Computed values

* Rb2CsSiF7 in P4/mbm: DFT-r2SCAN electron Fröhlich coupling constant 5.02, polaronic binding energy of a conduction electron 169 meV, polaron effective mass m*p (electron) 1.9 m_0, averaged LO-phonon energy ELO 31 meV